[DD-RSH-CAM] Al7BN8 in #8, Ce incorporated on the Al sublattice (Ce_Al), an ordered alloy, on the 4b site with 4 N neighbours at a mean 1.90 Å (remark: not checked against measurements): highest stable defect charge state = 2 e
[DFT-HSE06] cubic BN, interstitial Pd (Pd_i) (remark: a lower state may be missing; this method missed its lab check): highest stable defect charge state = 3 e, lowest stable defect charge state = -2 e
[DFT-HSE06] rhombohedral Bi2Te3 in R-3m, Re on Bi's site (remark: this method missed its lab check): highest stable defect charge state = 1 e, lowest stable defect charge state = 0.00 e
[DD-RSH-CAM] wurtzite BeO in #186, Sr incorporated on the Be sublattice (Sr_Be): highest stable defect charge state = 2 e, lowest stable defect charge state = -2 e
[DD-RSH-CAM] Aurivillius-phase SrBi2Ta2O9 in Cmc21, P on Bi's site (remark: a further charge may be stable): highest stable defect charge state = 2 e, lowest stable defect charge state = 0.00 e
[r2SCAN with HSE06 band edges] rhombohedral BaTiO3 in R3m, Ta on Ba's site (remark: a further charge may be stable): highest stable defect charge state = 3 e, lowest stable defect charge state = 1 e
[DFT-HSE06] Zn2SnO4 in P4122, interstitial Ag (remark: a lower state may be missing; the guest may have taken a host atom's site; this method missed its lab check): highest stable defect charge state = 3 e
[DD-RSH-CAM] rhombohedral MoS2, interstitial Li (Li_i) (remark: a lower state may be missing; this method missed its lab check): highest stable defect charge state = 1 e, lowest stable defect charge state = 0.00 e
[DFT-HSE06] Zn4SeS3 in P-43m, Br on Se's site, an ordered alloy (remark: this method missed its lab check): highest stable defect charge state = 1 e, lowest stable defect charge state = 0.00 e
[r2SCAN+rVV10 with HSE06 band edges] Mg3CdTe4 in #215, interstitial O (O_i), an ordered alloy (remark: a lower state may be missing): highest stable defect charge state = 1 e, lowest stable defect charge state = -2 e
[DFT-HSE06] Ge4SeS3 in #2, interstitial Si (Si_i), an ordered alloy (remark: a charge may not be stable; a lower state may be missing; a further charge may be stable; this method missed its lab check): highest stable defect charge state = 4 e
[DFT-HSE06] Ga3AlP4 in P-43m, Rh on Al's site, an ordered alloy (remark: a charge may not be stable): highest stable defect charge state = 2 e, lowest stable defect charge state = -2 e
[r2SCAN with HSE06 band edges] InAlP2 in #115, Re incorporated on the Al sublattice (Re_Al): highest stable defect charge state = 2 e, lowest stable defect charge state = -1 e
[DFT-HSE06] GaAlSb2 in #115, C incorporated on the Ga sublattice (C_Ga), an ordered alloy (remark: this method missed its lab check): highest stable defect charge state = 1 e, lowest stable defect charge state = -1 e
[DD-RSH-CAM] GaAl3P4 in P-43m, Sr on Al's site, an ordered alloy (remark: this method missed its lab check): highest stable defect charge state = 1 e, lowest stable defect charge state = -1 e
[DD-RSH-CAM] zinc blende ZnS, As incorporated on the Zn sublattice (As_Zn): highest stable defect charge state = 3 e
[DFT-HSE06] InAl3As4 in P-43m, Sr on In's site, an ordered alloy (remark: not checked against measurements): highest stable defect charge state = 1 e, lowest stable defect charge state = -1 e
[DD-RSH-CAM] Al4Sb3As in P-43m, Cd on Al's site, an ordered alloy (remark: a further charge may be stable; this method missed its lab check): highest stable defect charge state = 0.00 e, lowest stable defect charge state = -1 e
[r2SCAN with HSE06 band edges] rhombohedral perovskite LaAlO3, Pt incorporated on the La sublattice (Pt_La) (remark: a further charge may be stable): highest stable defect charge state = 3 e, lowest stable defect charge state = -3 e
[DFT-HSE06] MgZnO2 in #26, Gd incorporated on the Mg sublattice (Gd_Mg), an ordered alloy (remark: a further charge may be stable; this method missed its lab check): highest stable defect charge state = 1 e, lowest stable defect charge state = 0.00 e
[r2SCAN with HSE06 band edges] hexagonal La2O3 in #164, interstitial Mn (Mn_i) (remark: a lower state may be missing; a further charge may be stable; the carriers may be the host's own; a charge may not be stable): highest stable defect charge state = 5 e
[DFT-HSE06] Pb2ZrTiO6 in #160, Co incorporated on the Ti sublattice (Co_Ti) (remark: a further charge may be stable; this method missed its lab check): highest stable defect charge state = 3 e, lowest stable defect charge state = -2 e
[DD-RSH-CAM] hexagonal GeO2, interstitial Pd (Pd_i) (remark: a lower state may be missing; the carriers may be the host's own; a charge may not be stable; a further charge may be stable; this method missed its lab check): highest stable defect charge state = 4 e
[DFT-HSE06] InAl3P4 in P-43m, interstitial F, an ordered alloy (remark: a lower state may be missing; this method missed its lab check): highest stable defect charge state = 1 e, lowest stable defect charge state = -1 e
[DFT-HSE06] MgZnSe2 in P-4m2, interstitial Cu, an ordered alloy (remark: a lower state may be missing; this method missed its lab check): highest stable defect charge state = 1 e, lowest stable defect charge state = 0.00 e
[r2SCAN+rVV10 with HSE06 band edges] In3AlAs4 in #215, Mn incorporated on the In sublattice (Mn_In), an ordered alloy (remark: this method missed its lab check): highest stable defect charge state = 0.00 e, lowest stable defect charge state = -1 e
[DFT-HSE06] B-Ta2O5, As incorporated on the O sublattice (As_O), on the 8f site with 2 Ta neighbours at a mean 1.92 Å (remark: not checked against measurements): highest stable defect charge state = 7 e
[r2SCAN with HSE06 band edges] MgZn7Se8 in #216, Re incorporated on the Zn sublattice (Re_Zn), an ordered alloy, on the 4b site with 4 Se neighbours at a mean 2.47 Å (remark: a charge may not be stable): highest stable defect charge state = 3 e
[DD-RSH-CAM] corundum-type Ga2O3, Na incorporated on the Ga sublattice (Na_Ga) (remark: a further charge may be stable): highest stable defect charge state = 3 e
[r2SCAN with HSE06 band edges] cubic SrTiO3 in #221, Rh incorporated on the Sr sublattice (Rh_Sr) (remark: a further charge may be stable): highest stable defect charge state = 3 e, lowest stable defect charge state = -1 e
[r2SCAN with HSE06 band edges] GaAl7N8 in #8, Ce incorporated on the Al sublattice (Ce_Al), an ordered alloy, on the 4b site with 4 N neighbours at a mean 1.89 Å (remark: not checked against measurements): highest stable defect charge state = 1 e
[DD-RSH-CAM] rhombohedral Sb2Te3 in R-3m, Bi on Te's site, on the 6c site with 3 Sb neighbours at a mean 3.00 Å (remark: this method missed its lab check): highest stable defect charge state = 0.00 e, lowest stable defect charge state = -1 e